Simulation summary

| compound | symmetry | theory | remark | formation energy [eV atom⁻¹] |
|---|---|---|---|---|
| RuIr7 | Fm-3m | PET-OMat-S (machine-learned potential) | - | -0.02 |
| GaAlNSb | Cc | PBEsol | - | -0.31 |
| C2BiO3 | C2/m, #12 | LDA | doubtful: it includes the strain energy of another functional's geometry | -1.00 |
| SnPt2S2TeSe3 | Cm, #8 | r²SCAN+D3(BJ) | - | -0.50 |
| YNaSSe | Cmmm, #65 | HSE06 | - | -1.88 |
| ZrSn3S6Se2 | R-3m, #166 | BLYP | doubtful: it includes the strain energy of another functional's geometry | -0.57 |
| AuCu4In2Sn | Pmm2, #25 | r²SCAN | - | 0.04 |
| Al7P5As2 | R3m, #160 | LDA | doubtful: it includes the strain energy of another functional's geometry | -0.56 |
| In2SbP | Cm, #8 | PET-MAD-S 1.6 (machine-learned potential) | - | -0.24 |
| Y2Mn2FeCoGe4 | C222, #21 | r²SCAN+rVV10 | - | -0.58 |
| AuPt2Zn | P4/mmm, #123 | PET-OMat-S (machine-learned potential) | - | -0.27 |
| TaSi | I4_1md, #109 | TM | - | -0.22 |
| Ti2ZnAl3 | Cmmm | HSE06 | doubtful: it includes the strain energy of another functional's geometry | -0.44 |
| BaMgAsCl | P4/nmm, #129 | PET-MAD-S 1.6 (machine-learned potential) | - | -1.78 |
| AuAg2Sn | P4/mmm | HSE06 | - | -0.04 |
| Na2Sb2STe2Se | P1 | optB86b-vdW | doubtful: it includes the strain energy of another functional's geometry | -0.54 |
| Ge2W | I4/mmm, #139 | PBEsol | - | -0.03 |
| LuSc3N4 | P4/mmm, #123 | LDA | - | -2.26 |
| Ta2ZrAsP2 | Amm2, #38 | mBEEF | doubtful: it includes the strain energy of another functional's geometry | -0.85 |
| AuRhO2 | P6_3/mmc, #194 | LDA | - | -0.68 |
| Ir2InGa | P4/mmm, #123 | r²SCAN | - | -0.30 |
| HfZr2NbN4 | Pmm2, #25 | LDA | - | -1.98 |
| Sr4ZnCdP2As2 | Pm, #6 | r²SCAN | - | -1.05 |
| La2AgCuSi2 | P-6m2 | HSE06 | - | -0.65 |
| CaVO2 | R-3m, #166 | PBEsol | not the ground state | -2.30 |
| SrScAlTeSe3 | Aem2, #39 | PET-OMAD-S (machine-learned potential) | - | -1.34 |
| InAlSe2 | P-1, #2 | r²SCAN | - | -0.79 |
| Zr3Pt6Fe2Co | C2/m, #12 | PET-OMat-S (machine-learned potential) | - | -0.75 |
| Zr4InAl | P-6m2, #187 | PBEsol | - | -0.33 |
| HgAs2 | Fmmm, #69 | PET-OMat-S (machine-learned potential) | - | 0.27 |
| Au2SiSe3 | Cmc2_1, #36 | r²SCAN | - | -0.24 |
| NbTaWMo | Cmm2 | r²SCAN | - | -0.07 |